First-principles data

TPSSh gives Al5GaS6 (aluminum gallium sulfide) (Cm) (remark: doubtful: it includes the strain energy of another functional's geometry) an energy of mixing from GaS and AlS in the C2/m structure of -1.158 meV/atom.